DFT results

r²SCAN+D3(BJ) predicts that As2SSe2 [C2/m, no. 12] has an average electron effective mass of 0.17 m0.
GLLB-SC gives chlorine (Cl) [I-43m, no. 217] an average electron effective mass of 1.42 m0.
DFT (PBEsol) gives Na2Li2MgZnTe4 [Cm, no. 8] (ε = +3.6% along [010], all other strain components zero) an average electron effective mass of 0.15 m0.
r²SCAN+D3(BJ) gives CdI2-type silicon disulfide (under 8 GPa) an average electron effective mass of 0.33 m0.
r²SCAN+D3(BJ)-ATM predicts that C10H8I2N2Pt [C2/c, no. 15] (under 0.5 GPa) (remark: doubtful) has an average electron effective mass of 2.70 m0.
DFT (PBEsol) gives RbKZnSe (rubidium potassium zinc selenide) [F-43m, no. 216] (remark: doubtful) an average electron effective mass of 0.45 m0.
r²SCAN+D3(BJ) gives C14H10 [P2_1, no. 4] (under 2 GPa) (remark: doubtful) an average electron effective mass of 2.20 m0.
rVV10 predicts that carbon dioxide (CO2) [R-3c, no. 167] (under 1 GPa) has an average electron effective mass of 0.71 m0.